SrTaIr2Al in I-4m2, neutral Ir vacancy, 25-atom cell, from the pure elements; MS-B86bl (remark: doubtful: it includes the strain energy of another functional's geometry); defect formation enthalpy ΔH_f 3.0 eV
Sc4BiSe3 in Pmmm, neutral Bi-on-Se antisite (site 1 of 2), 32-atom cell, from the pure elements; PBEsol; defect formation enthalpy ΔH_f 2.3 eV
monoclinic C2 Mo2 Nb1 W1 in P21, V_Mo× center (site 1 of 2), 24-atom supercell, elemental reference states; r²SCAN+rVV10; defect formation enthalpy ΔH_f 3.2 eV
tetragonal Bi1 Ca4 O1 Pt1 in I4mm, V_O× center, 35-atom supercell, elemental reference states; HSE06 (remark: doubtful: it includes the strain energy of another functional's geometry); defect formation enthalpy ΔH_f 5.9 eV